First-principles data

Calculations on orthorhombic RbNaLiH3 [#44] with DFT-PBEsol yield a highest zone-centre vibration of the computed cell of 1023 cm⁻¹.

With rVV10, we obtain for trigonal Ca2Al2Se5 [#164] ((0001)-plane biaxial strain: +0.5%) a volume of 27 Å³ per atom.

Calculations on hexagonal AuAlS2 [#194] with DFT-r2SCAN yield a volume of 19 Å³ per atom.

With DFT-r2SCAN, we obtain for BaMg2As2 [Fddd] a lowest optical phonon at the zone centre (negative if imaginary) of 40.41 cm⁻¹, a mean lattice thermal conductivity at 300 K of 1.465 W/(m K) and a mean lattice thermal conductivity at 300 K with a single isotope of each element of 1.477 W/(m K).

With DFT-HSE06, we obtain for trigonal CsLiHgF6 [#156] a theoretical band gap of 0.0 eV.

Calculations on hexagonal Cu6InSn [#187] with DFT-r2SCAN yield a formation energy of 0.0 eV per atom.

With BEEF-vdW, we obtain for tetragonal Hf2Zr2O [#123] a density of states within about 0.2 eV of the Fermi level of 0.757 states/eV per atom.

With PET-OMat-S (machine-learned potential), we obtain for orthorhombic BaAl2Se4 [#66] a volume of 30 Å³ per atom.

With DD-RSH-CAM, we obtain for rhombohedral In3GaO6 [#146] a theoretical smallest direct gap of 4.218 eV.

With DFT-r2SCAN, we obtain for hexagonal SrPtGa [#194] a formation energy of -0.9 eV per atom.

Calculations on trigonal SnSe [#156] (keeping the SnS lattice) with DFT-HSE06 yield a theoretical band gap of 0.0 eV. Experimentally, unstrained SnSe (Pnma) has a band gap of 0.9 eV (approximate).

With MS0, we obtain for monoclinic CrCuTe4 [#10] a density of states within about 0.2 eV of the Fermi level of 0.256 states/eV per atom, a spin polarisation near the Fermi level of -41.27 % and a largest spin moment on one atom of 2.983 μB.

Calculations on monoclinic Na2AcYS4 [#10] with DD-RSH-CAM yield a theoretical band gap of 4.1 eV.

Calculations on tetragonal Cs2MoCl4Br2 [#139] with DFT (LDA) yield a density of states within about 0.2 eV of the Fermi level of 0.623 states/eV per atom, a spin polarisation near the Fermi level of 99.92 % and a largest spin moment on one atom of 1.529 μB.

With rSCAN, we obtain for orthorhombic HfPtSi [#44] (remark: doubtful: it includes the strain energy of another functional's geometry) an energy relative to the Pnma structure of 60.18 meV/atom.

Calculations on BaMg2Cu2 [I4/mmm] with DFT-PBEsol yield an elastic constant C33 of 63.95 GPa, an elastic constant C44 of 19.95 GPa, a Poisson's ratio (Hill average) of 0.315, a longitudinal speed of sound in a polycrystal of 3.786 km/s, a transverse speed of sound in a polycrystal of 1.968 km/s and an elastic Debye temperature of 231.5 K.